Calculated properties

| crystal | functional | remark | shortest bond from adsorbate P to surface Rh [Å] | P-P bond length within the adsorbate [Å] |
|---|---|---|---|---|
| P2 adsorbate on Rh(111) | rev-vdW-DF2 | a pose with a barely broken bond is lower; some starts fell apart, so it may be short-lived | 2.21 | 2.28 |